At the LC-ωPBE-D3(BJ)/SMD//B3LYP-D4 with no outer waters level, the aqueous conversion of [Cu(CHO2)(H2O)5]⁺ (octahedral, doublet, ligand bound by 1 carboxyl O) to [Cu(CHO2)(H2O)3]⁺ (square planar, doublet, ligand bound by 1 carboxyl O) (balanced by liquid water; ligand, in any protonation state: formate) (remark: not checked against measurements) shows a ΔG°(25 °C) of 3.1 kJ/mol. At the r2SCAN+rVV10//rev-vdW-DF2 level, the reaction CHCHCCO* → CHCHC* + CO* on Ir(111) (remark: not checked against measurements) shows an energy of reaction with all species adsorbed separately of -1.10 eV. At the ωB97X-D3(BJ) level, gaseous TaO2I⁻ (doublet, anion of: iododioxotantalum) shows a zero-point energy correction of 0.157 eV. At the ωB97M(2)//PBE0-D3(BJ) level, the gas-phase reaction AuBr → Au + Br (remark: not checked against measurements) shows a bond dissociation enthalpy at 298 K of 256.7 kJ/mol. At the r2SCAN on r2SCAN+rVV10 geometries level, the reaction Si-CH3 + NH3 → Si-NH2 + CH4 of one molecule with one Si-CH3 bond in hydrogenated amorphous silicon carbon nitride (SiCN:H) with 39 at.% H (model composition Si₃₆N₂₂C₂₈H₅₄) (mean from a sample of 3 typical bonds) (remark: the same calculation in r2SCAN+rVV10 missed its lab check on reaction energies; the glass is a bond-switching model) shows an energy change on reaction (starting from the free gas and the empty glass, by-product lost to the gas phase, negative if energetically favoured) of -0.81 eV. According to r2SCAN+rVV10, hexafluorobutadiene adsorbed on AlN(0001), with NH2 on three in four of the top Al atoms and NH3 on the rest (1.00 intact molecules per nm²) (remark: the slab has an unscreened polarization field; at best metastable, as a reacted form is lower in r2SCAN+rVV10) has a nearest nonbonded approach of adsorbate C to surface H of 2.72 Å. At the r2SCAN+rVV10 level, an antiparallel bilayer of CdI2-type PbCl2 on InSe with its upper layer shifted 1/6 of the cell's long diagonal from AbbA AcB stacking (sites lettered from the bottom, anions in capitals, strained to a common lattice, AbbA BaC is at 1/3) (remark: not checked against measurements) shows a total energy relative to the AbbA BaC-stacked bilayer of 52.02 meV per unit cell, a vertical distance between the nearest atomic planes of adjacent layers of 3.469 Å and a dipole potential step (upper vacuum relative to lower vacuum) of 33.0 mV. According to rev-vdW-DF2, solid Mn2(CO)10 (molecular crystal, space group C2/c, 2 formula units per primitive cell) (remark: this method missed its lab check on differences between like compounds; melting and decomposition are ignored; this method overstates metal-organics' vapor pressures, on average over tenfold; this functional's sublimation energies depend on the pseudopotentials) has a vapour pressure at -50 °C expressed as log₁₀(p/Pa) of -1.9, a vapour pressure at 0 °C expressed as log₁₀(p/Pa) of 1.5, a vapour pressure at 25 °C expressed as log₁₀(p/Pa) of 2.8, a vapour pressure at 50 °C expressed as log₁₀(p/Pa) of 3.9 and a sublimation point at 1 Torr of 284 K. At the rev-vdW-DF2 level, GeCl₄(s) (molecular crystal, sp. gr. P21/c, Z(primitive) = 4) (remark: this method missed its lab check on differences between like compounds; probably too high, as the crystal has no thermal expansion or disorder) shows a ΔS_subl (T = 298 K, P = 1 bar) of 151 J/(mol K). According to RPBE-D3//r2SCAN+rVV10, H₂ adsorbed on α-cristobalite SiO₂(101) with a mixed termination of 2.4 trimethylsiloxy and 2.4 OH nm⁻² (0.61 intact molecules per nm²) (remark: not checked against measurements; one of several forms of this termination) has an E_ads (negative for stable adsorption) of -0.13 eV. According to harmonic transition-state theory on r2SCAN+rVV10//rev-vdW-DF2, the reaction SiH2* → SiH* + H* on Rh(111) (remark: the same calculation in rev-vdW-DF2 missed its lab check on barriers; a bond is so stretched that an adsorbate may be little more than its pieces; the slab's lower magnetic state isn't used; further bonds break past the saddle) has a lg(k_fwd/s⁻¹) at 200 °C of 12.9, a lg(k_fwd/s⁻¹) at 300 °C of 12.9 and a lg(k_fwd/s⁻¹) at 400 °C of 12.9. At the r²SCAN level, the H-Cu pair (Hᵢ–Cu_Zn) in wurtzite zinc monoxide in P6₃mc (q = 0) (remark: such values missed their lab check, which had only other elements) shows an initial-state shift in Zn 2p core-electron binding energy (ΔCEBE) from its perfect-crystal value, for a single atom 3.0 Å from the defect center of 0.27 eV, an initial-state Zn 2p core-level binding-energy shift relative to the perfect crystal, averaged over 2 atoms 3.1 Å from the defect center of 0.02 eV, an initial-state Zn 2p core-level binding-energy shift relative to the perfect crystal, averaged over 2 atoms 3.2 Å from the defect center of 0.25 eV, an initial-state shift in Zn 2p core-electron binding energy (ΔCEBE) from its perfect-crystal value, for a single atom 3.3 Å from the defect center of -0.08 eV, an initial-state Zn 2p core-level binding-energy shift relative to the perfect crystal, averaged over 2 atoms 3.4 Å from the defect center of -0.13 eV and an initial-state Zn 2p core-level binding-energy shift relative to the perfect crystal, averaged over 2 atoms 3.5 Å from the defect center of 0.09 eV.